Simulation summary

| formula | symmetry | case | functional | net moment [μB per atom] |
|---|---|---|---|---|
| CrAl2 | I4_1/amd | (001)-oriented surface, 11.5-Å-thick slab | LDA | 0.92 |